Computed values

At the DD-PBE0 on HSE06 geometries level, As on O's site in monoclinic ZrO2 (P21/c) (charge +2, spin 1/2, on the O site with 3 Zr at a mean 2.09 Å, about C1 symmetry, nucleus: O with 4 Zr at 2.05 to 2.34 Å, 2.57 Å from the atom with the most spin) (remark: this charge is never the stable one) shows an isotropic part of the ¹⁷O hyperfine tensor of -13.4 MHz, an axial component of the ¹⁷O hyperfine tensor, (A∥ − A_iso)/2 of -3.67 MHz, a ¹⁷O CQ of -1.30 MHz and a local spin population from Voronoi analysis of 0.026 electrons. At the scalar-relativistic r2SCAN level, an isolated pair of neutral W and Au atoms (lowest electronic state found, relative to the separate atoms) (remark: not checked against measurements) shows a V(r = 0.45 Å) of 7694.6 eV, a V(r = 0.5 Å) of 5391.7 eV, a V(r = 0.6 Å) of 2741.6 eV, a V(r = 0.7 Å) of 1508.8 eV, a V(r = 0.8 Å) of 866.6 eV and a V(r = 0.9 Å) of 513.0 eV. According to rev-vdW-DF2//r2SCAN+rVV10, the reaction Al(CH3)3(g) → Al(CH3)2* + CH3* (dissociative adsorption; Al(CH3)2 goes to the P atom and CH3 to the In atom) at the two atoms of one dimer (bare In and bare P) on pristine mixed-dimer-terminated InP(001)-2×4 (in-plane supercell area 2.77 nm²) (remark: not checked against measurements) has a reactant adsorption energy (negative if bound) of -0.89 eV and an energy change on going from the separated reactants to the product of -0.88 eV. According to rev-vdW-DF2, Ir(111) with adsorbed B2 has a shortest B–Ir bond length between adsorbate and surface of 2.00 angstrom and an intramolecular B–B bond length of the adsorbed species of 1.68 angstrom.